Computed values

## Al2B4P3N3 in C2, monoclinic
MACE-MPA-0 (machine-learned potential) results
highest zone-centre vibration of the computed cell: 813.4 cm⁻¹

## AlN, ultrathin sheet
PET-OMat-S (machine-learned potential) results
highest zone-centre vibration of the computed cell: 862.9 cm⁻¹

## ordered SrHf0.25Ti0.25Zr0.5O3 in P4/m, tetragonal
GGA-PBEsol results
highest zone-centre vibration of the computed cell: 827.9 cm⁻¹

## β-Zn2V2O7
GGA-PBEsol results
highest zone-centre vibration of the computed cell: 896.5 cm⁻¹

## In4As2PSb in P-42m
GFN1-xTB (tight binding) results
highest zone-centre vibration of the computed cell: 317.3 cm⁻¹
energy of mixing from In4P3Sb and In4As3Sb in the P-43m structure: -9.904 meV/atom

## Ca2Mg2CdCuS6 in P31m
PET-OMat-S (machine-learned potential) results
highest zone-centre vibration of the computed cell: 300.7 cm⁻¹

## AlSb in I-4m2, tetragonal
MACE-MPA-0 (machine-learned potential) results
highest zone-centre vibration of the computed cell: 288.4 cm⁻¹

## hcp Al in P63/mmc
CHGNet 0.3.0 (machine-learned potential) results
highest zone-centre vibration of the computed cell: 193.0 cm⁻¹

## GaBNP in P3m1, trigonal
MACE-MPA-0 (machine-learned potential) results
highest zone-centre vibration of the computed cell: 593.7 cm⁻¹

## MgAl3 in P6_3/mmc, hexagonal
MEAM (force field) results
highest zone-centre vibration of the computed cell: 301.9 cm⁻¹
energy of mixing from Mg and Al in the P63/mmc structure: -12.12 meV/atom

## VInB2O6 in R-3, rhombohedral
GGA-PBE results
highest zone-centre vibration of the computed cell: 1179 cm⁻¹
energy of mixing from InBO3 and VBO3 in the R-3c structure: 10.65 meV/atom

## InBN2 in P-4m2, tetragonal
PET-OMAD-S (machine-learned potential) results
highest zone-centre vibration of the computed cell: 890.2 cm⁻¹

## NaCl-type SrS
GGA-PBEsol results
highest zone-centre vibration of the computed cell: 217.3 cm⁻¹

## TiRuV4W2O20 in Pm, monoclinic
PET-OMat-S (machine-learned potential) results
highest zone-centre vibration of the computed cell: 975.8 cm⁻¹
energy of mixing from RuV2WO10 and TiV2WO10 in the Pmn21 structure: -3.952 meV/atom

## HfTa3Se8 in Pmmm
MACE-MPA-0 (machine-learned potential) results
highest zone-centre vibration of the computed cell: 227.7 cm⁻¹

## SbAs3Ta4O16 in P2, monoclinic
MACE-MPA-0 (machine-learned potential) results
highest zone-centre vibration of the computed cell: 906.2 cm⁻¹